First-principles data

1. Ca$_{3}$Ga$_{2}$Cl$_{8}$ (calcium gallium chloride) (space group C2/m): r²SCAN+rVV10 effective mass of electrons 0.75 m_0
2. CeBiNSe$_{2}$ (space group P4/nmm): r²SCAN shifted to the HSE06 gap+SOC zero-frequency electronic refractive index 5.19, electronic part of the relative permittivity (ε$_{el}$) 27.0, RI at 589 nm 3.72, double refraction at long wavelengths 2.243, Δn(589 nm) 0.634, threshold energy for direct absorption of 1 per micrometer 0.44 eV
3. intermetallic Rh$_{6}$IrZn (space group C2/m): DFT-r2SCAN plasma frequency ω$_{p}$ 3.77 eV, root-mean-square Fermi velocity 2.78 ×10⁵ m/s, ρ$_{0λ}$ product 10.6 ×10⁻¹⁶ Ω m², minimum unscreened plasma frequency 3.67 eV, largest intraband plasma frequency 3.88 eV, best-axis ρλ 10.0 ×10⁻¹⁶ Ω m²
4. Gd2TeO6 (space group P212121): DFT-r2SCAN NN Te–O separation 1.90 Å, NN Gd–O separation 2.27 Å
5. CuMg$_{30}$MnO$_{32}$ (copper magnesium manganese oxide) (space group P4/mmm): r²SCAN+U atomic volume 9.4 Å3/atom
6. rock-salt CdTe (space group Fm-3m): r²SCAN+rVV10 unscreened plasma energy of the conduction electrons 3.24 eV, energy of the lowest-lying plasmon 0.90 eV, interband transition threshold 1.84 eV, optical transparency window width ΔE above the plasmon 0.94 eV, total solar absorptance of an opaque surface 62 %, light transmittance τ$_{v}$ of a 10 nm layer 35 %
7. intermetallic Ba$_{4}$RhGa$_{3}$ (space group Pmm2): DFT-r2SCAN elastic tensor component C$_{11}$ 52.5 GPa, elastic tensor component C$_{12}$ 15.1 GPa, elastic tensor component C$_{13}$ 15.5 GPa, elastic tensor component C$_{22}$ 46.9 GPa, elastic tensor component C$_{23}$ 24.3 GPa, elastic tensor component C$_{33}$ 23.4 GPa
8. BaSr(CN2)Br2 (space group Cm): DFT-HSE06 calculated band gap 5.04 eV
9. A-phase VO$_{2}$ (space group P4/ncc): r²SCAN+U effective mass of electrons 4.20 m_0
10. Mg$_{5}$Sn$_{2}$Ge$_{2}$ (magnesium tin germanide) (space group Cmce): DFT-r2SCAN calculated band gap with SOC 0.00 eV
11. NaLaW$_{2}$O$_{8}$ (sodium lanthanum tungsten oxide) (space group I-4): DFT-r2SCAN elastic tensor component C$_{11}$ 125 GPa, elastic tensor component C$_{12}$ 60.5 GPa, elastic tensor component C$_{13}$ 41.7 GPa, elastic tensor component C$_{33}$ 111 GPa, elastic tensor component C$_{44}$ 24.7 GPa, elastic tensor component C$_{66}$ 40.8 GPa
12. CrTeBr (space group P3m1): r²SCAN+rVV10 on-site magnetic moment m_Cr 3.16 μ_B, on-site magnetic moment m_Te -0.23 μ_B